Pt3TeSe4S (Cm) by rev-vdW-DF2 -> volume per atom 21.3 Å³/atom
Zr$_{3}$C$_{2}$O (No. 12) by PBEsol -> volume per atom 12.5 Å³/atom
MgCuAgGeO$_{4}$ (No. 82) by LDA -> volume per atom 12.2 Å³/atom
HfPtS$_{4}$ (No. 12) by rev-vdW-DF2 -> volume per atom 21.0 Å³/atom
Mg2Zn4Se4TeS (Cm) by vdW-DF3-opt2 -> volume per atom 24.3 Å³/atom
Sc$_{2}$PtSn (No. 11) by r2SCAN -> volume per atom 20.8 Å³/atom
V$_{2}$W$_{3}$Sn (No. 65) by PET-MAD-S 1.6 (machine-learned potential) -> volume per atom 15.7 Å³/atom
Zr$_{2}$NbPd (No. 123) by PET-OMAD-S (machine-learned potential) -> volume per atom 18.8 Å³/atom
ordered Mg$_{0.8}$Hg$_{0.2}$Se$_{0.2}$Te$_{0.8}$ (No. 44) by r2SCAN -> volume per atom 32.7 Å³/atom
1T-NbS2 (P-3m1) by rev-vdW-DF2 -> volume per atom 19.0 Å³/atom
K$_{2}$Ba$_{2}$Hg$_{2}$BiSb (No. 115) by PBEsol -> volume per atom 34.7 Å³/atom
In$_{3}$Sn (No. 221) by PBEsol -> volume per atom 25.9 Å³/atom
Pt$_{4}$Ni$_{5}$ (No. 12) by EAM (force field) -> volume per atom 12.3 Å³/atom
Nb$_{2}$CoIrPb$_{2}$ (No. 115) by HSE06 -> volume per atom 19.2 Å³/atom
Cu$_{2}$ZnSiSe$_{4}$ (No. 42) by r2SCAN -> volume per atom 21.1 Å³/atom
SnPb3Se4 (Cm) by rev-vdW-DF2 -> volume per atom 28.9 Å³/atom
BaPdInGa (R3m) by SevenNet-l3i5 (machine-learned potential) -> volume per atom 27.6 Å³/atom
AgSnSiSe$_{4}$ (No. 5) by HSE12 -> volume per atom 29.4 Å³/atom
BaCaCuN (No. 63) by r2SCAN+D3(BJ)-ATM -> volume per atom 23.0 Å³/atom
Ga$_{6}$PNAs$_{3}$Sb (No. 6) by PET-OMat-S (machine-learned potential) -> volume per atom 21.8 Å³/atom
Zr$_{2}$PdGe$_{2}$ (No. 127) by r2SCAN -> volume per atom 17.9 Å³/atom
Ni$_{3}$Ge (No. 139) by PET-OMat-S (machine-learned potential) -> volume per atom 11.4 Å³/atom
Mg$_{2}$CdSc$_{3}$Ta$_{3}$ (No. 42) by PET-OMat-S (machine-learned potential) -> volume per atom 20.7 Å³/atom
LaFeGe$_{2}$ (No. 11) by PBEsol -> volume per atom 18.7 Å³/atom